DFT results

When a surface Mg atom (bonded to 5 O, and to Cl of the adsorbate; level with the adsorbate-free surface's top heavy atom) beside intact adsorbed SiMe3Cl on bare MgO (100) substrate (coverage 0.71 per nm²) is calculated with PBEsol ΔSCF on r2SCAN+rVV10 geometries (remark: its lab check passed, but had no case like this; its calibration, in a metal, may not carry over; at best metastable, as a reacted form is lower), the core-level Mg 2p3/2 binding energy (from the vacuum level of the adsorbate-free surface, calibrated to one measured line) is 53.61 eV.